Within PET-MAD-S 1.6 (machine-learned potential), K2SBr6 [Fm-3m, No. 225] is found to have a Hill shear modulus of 7.33 GPa, an E_Hill of 18.99 GPa, a second-order elastic constant C11 of 21.23 GPa, a second-order elastic constant C12 of 12.57 GPa, a second-order elastic constant C44 of 10.43 GPa and a Poisson's ratio (Voigt–Reuss–Hill average) of 0.295.

Within PET-OMat-S (machine-learned potential), Ru2IrNi2Al5 intermetallic [P4mm, No. 99] is found to have a Hill shear modulus of 99.85 GPa, an E_Hill of 253.8 GPa, a second-order elastic constant C11 of 285.0 GPa, a second-order elastic constant C12 of 134.2 GPa, a second-order elastic constant C13 of 129.7 GPa and a second-order elastic constant C33 of 305.1 GPa.

TiTa2C2 [Immm] was studied in SevenNet-0 (machine-learned potential), where its Hill shear modulus equals 104.0 GPa, its E_Hill equals 269.7 GPa, its Poisson's ratio (Voigt–Reuss–Hill average) equals 0.297, its polycrystalline longitudinal sound velocity equals 5.636 km s⁻¹, its transverse acoustic velocity v_T in polycrystalline form equals 3.029 km s⁻¹ and its Debye temperature from elastic constants equals 431.4 K.

Within PET-OMat-S (machine-learned potential), Nb2WTiC4 (niobium tungsten titanium carbide) [Cm, No. 8] is found to have a Hill shear modulus of 119.6 GPa, an E_Hill of 312.2 GPa, a Poisson's ratio (Voigt–Reuss–Hill average) of 0.305, a polycrystalline longitudinal sound velocity of 7.031 km s⁻¹, a transverse acoustic velocity v_T in polycrystalline form of 3.722 km s⁻¹ and a Debye temperature from elastic constants of 553.7 K.

Within DFT (PBEsol), Cu2Al2S3O [Pm] is found to have a Hill shear modulus of 35.79 GPa, an E_Hill of 94.89 GPa, a frequency of the highest optical mode at Γ in the computed cell of 539.2 1/cm, a Poisson's ratio (Voigt–Reuss–Hill average) of 0.326, a polycrystalline longitudinal sound velocity of 5.822 km s⁻¹ and a transverse acoustic velocity v_T in polycrystalline form of 2.961 km s⁻¹.

SnCSi6 [P-42m, No. 111] was studied in PET-OMAD-S (machine-learned potential), where its Hill shear modulus equals 43.12 GPa, its E_Hill equals 112.3 GPa, its second-order elastic constant C11 equals 141.1 GPa, its second-order elastic constant C12 equals 72.88 GPa, its second-order elastic constant C13 equals 73.74 GPa and its second-order elastic constant C33 equals 131.6 GPa.

Within PET-MAD-S 1.6 (machine-learned potential), ordered MgS0.6Te0.4 [Imm2, No. 44] is found to have a Hill shear modulus of 18.33 GPa, an E_Hill of 48.66 GPa, a frequency of the highest optical mode at Γ in the computed cell of 369.7 1/cm, a Poisson's ratio (Voigt–Reuss–Hill average) of 0.328, a polycrystalline longitudinal sound velocity of 4.916 km s⁻¹ and a transverse acoustic velocity v_T in polycrystalline form of 2.490 km s⁻¹.

Within SevenNet-l3i5 (machine-learned potential), ordered Mg0.5Hg0.5O [C2/c, No. 15] is found to have a Hill shear modulus of 33.47 GPa, an E_Hill of 89.43 GPa, a Poisson's ratio (Voigt–Reuss–Hill average) of 0.336, a polycrystalline longitudinal sound velocity of 4.194 km s⁻¹, a transverse acoustic velocity v_T in polycrystalline form of 2.084 km s⁻¹ and a Debye temperature from elastic constants of 290.0 K.

Within HSE06 hybrid DFT, Sc3As2S [Immm, No. 71] is found to have a Hill shear modulus of 67.23 GPa, an E_Hill of 163.8 GPa, a Poisson's ratio (Voigt–Reuss–Hill average) of 0.218, a polycrystalline longitudinal sound velocity of 6.433 km s⁻¹, a transverse acoustic velocity v_T in polycrystalline form of 3.862 km s⁻¹ and a Debye temperature from elastic constants of 472.9 K.

Within PET-OMat-S (machine-learned potential), Ta7Al intermetallic [Cmmm, No. 65] is found to have a Hill shear modulus of 51.32 GPa, an E_Hill of 140.3 GPa, a Poisson's ratio (Voigt–Reuss–Hill average) of 0.367, a polycrystalline longitudinal sound velocity of 4.038 km s⁻¹, a transverse acoustic velocity v_T in polycrystalline form of 1.853 km s⁻¹ and a Debye temperature from elastic constants of 237.3 K.

Within SevenNet-l3i5 (machine-learned potential), Ag2CuSiS4 [I-4, No. 82] is found to have a Hill shear modulus of 13.53 GPa, an E_Hill of 38.02 GPa, a second-order elastic constant C11 of 78.20 GPa, a second-order elastic constant C12 of 64.96 GPa, a second-order elastic constant C13 of 59.31 GPa and a second-order elastic constant C33 of 76.06 GPa.

VInO3 (vanadium indium oxide) [R-3, No. 148] was studied in CHGNet 0.3.0 (machine-learned potential), where its Hill shear modulus equals 33.84 GPa, its E_Hill equals 93.51 GPa, its second-order elastic constant C11 equals 198.4 GPa, its second-order elastic constant C12 equals 126.8 GPa, its second-order elastic constant C13 equals 99.91 GPa and its second-order elastic constant C33 equals 156.6 GPa.

Within SevenNet-0 (machine-learned potential), Na2AcLaSe4 [P2/m] is found to have a Hill shear modulus of 15.71 GPa, an E_Hill of 40.36 GPa, a Poisson's ratio (Voigt–Reuss–Hill average) of 0.285, a polycrystalline longitudinal sound velocity of 3.228 km s⁻¹, a transverse acoustic velocity v_T in polycrystalline form of 1.770 km s⁻¹ and a Debye temperature from elastic constants of 188.8 K.

Within PET-MAD-S 1.6 (machine-learned potential), AuCu6Si (gold copper silicide) [P-6m2, No. 187] is found to have a Hill shear modulus of 52.65 GPa, an E_Hill of 141.2 GPa, a second-order elastic constant C11 of 222.9 GPa, a second-order elastic constant C12 of 119.6 GPa, a second-order elastic constant C13 of 100.7 GPa and a second-order elastic constant C33 of 244.1 GPa.

Within PET-MAD-S 1.6+D3(BJ) (machine-learned potential), Sc4In2AlN7 (scandium indium aluminum nitride) [R3m, No. 160] is found to have a Hill shear modulus of 140.0 GPa, an E_Hill of 344.5 GPa, a second-order elastic constant C11 of 418.2 GPa, a second-order elastic constant C12 of 127.4 GPa, a second-order elastic constant C13 of 98.08 GPa and a second-order elastic constant C33 of 435.0 GPa.

Cu2TlAlSe3S [P1, No. 1] was studied in SevenNet-l3i5 (machine-learned potential), where its Hill shear modulus equals 18.41 GPa, its E_Hill equals 50.09 GPa, its frequency of the highest optical mode at Γ in the computed cell equals 381.8 1/cm, its excess enthalpy over a mechanical mixture of I-4 Cu2TlAlSe4 and I-4 Cu2TlAlS4 equals -0.308 meV atom⁻¹, its Poisson's ratio (Voigt–Reuss–Hill average) equals 0.360 and its polycrystalline longitudinal sound velocity equals 3.882 km s⁻¹.

Within MACE-MPA-0 (machine-learned potential), NbZr3Ga2 [Fmm2] is found to have a Hill shear modulus of 44.77 GPa, an E_Hill of 117.3 GPa, a Poisson's ratio (Voigt–Reuss–Hill average) of 0.311, a polycrystalline longitudinal sound velocity of 4.764 km s⁻¹, a transverse acoustic velocity v_T in polycrystalline form of 2.497 km s⁻¹ and a Debye temperature from elastic constants of 308.9 K.

Within DFT (PBEsol), ordered Cd0.2Hg0.8S0.6Te0.4 [Cm, No. 8] is found to have a Hill shear modulus of 14.68 GPa, an E_Hill of 40.16 GPa, a frequency of the highest optical mode at Γ in the computed cell of 273.9 1/cm, a Poisson's ratio (Voigt–Reuss–Hill average) of 0.368, a polycrystalline longitudinal sound velocity of 3.090 km s⁻¹ and a transverse acoustic velocity v_T in polycrystalline form of 1.413 km s⁻¹.

KHSe [R3m, No. 160] was studied in MACE-MPA-0 (machine-learned potential), where its Hill shear modulus equals 6.44 GPa, its E_Hill equals 17.20 GPa, its second-order elastic constant C11 equals 29.71 GPa, its second-order elastic constant C12 equals 14.36 GPa, its second-order elastic constant C13 equals 11.02 GPa and its second-order elastic constant C33 equals 25.58 GPa.

CsSbTe2 [R3m] was studied in PET-OMat-S (machine-learned potential), where its Hill shear modulus equals 11.18 GPa, its E_Hill equals 28.75 GPa, its second-order elastic constant C11 equals 33.08 GPa, its second-order elastic constant C12 equals 12.68 GPa, its second-order elastic constant C13 equals 17.57 GPa and its second-order elastic constant C33 equals 42.50 GPa.

β-strontium cyanamide was studied in DFT (PBEsol), where its Hill shear modulus equals 14.98 GPa, its E_Hill equals 41.61 GPa, its second-order elastic constant C11 equals 86.04 GPa, its second-order elastic constant C12 equals 36.27 GPa and its second-order elastic constant C13 equals 48.87 GPa.

Within SevenNet-0 (machine-learned potential), MgLaNO [Pmc21, No. 26] is found to have a Hill shear modulus of 24.06 GPa, an E_Hill of 65.67 GPa, a Poisson's ratio (Voigt–Reuss–Hill average) of 0.365, a polycrystalline longitudinal sound velocity of 4.854 km s⁻¹, a transverse acoustic velocity v_T in polycrystalline form of 2.241 km s⁻¹ and a Debye temperature from elastic constants of 293.8 K.

MgSnSiO5 [Cc, No. 9] was studied in MACE-MPA-0 (machine-learned potential), where its Hill shear modulus equals 66.03 GPa, its E_Hill equals 166.7 GPa, its Poisson's ratio (Voigt–Reuss–Hill average) equals 0.263, its polycrystalline longitudinal sound velocity equals 6.945 km s⁻¹, its transverse acoustic velocity v_T in polycrystalline form equals 3.941 km s⁻¹ and its Debye temperature from elastic constants equals 565.7 K.

gallium vanadate (GaVO4) [F-43m, No. 216] was studied in PET-OMat-S+D3(BJ) (machine-learned potential), where its Hill shear modulus equals 18.26 GPa, its E_Hill equals 51.28 GPa, its second-order elastic constant C11 equals 103.6 GPa, its second-order elastic constant C12 equals 82.00 GPa, its second-order elastic constant C44 equals 25.94 GPa and its Poisson's ratio (Voigt–Reuss–Hill average) equals 0.404.